We ran DFT (r2SCAN) on ordered GaP0.25As0.25Sb0.5 in Amm2 (at p = 1 GPa) and found that its strong-absorption onset (α = 10 μm⁻¹) is 1.828 eV, its R(589 nm) is 38.53 %, its refractive index at 589 nm is 4.119, its optical extinction coefficient at a wavelength of 589 nm is 0.774, its refractive index at 193 nm is 1.141 and its optical extinction coefficient at a wavelength of 193 nm is 2.557.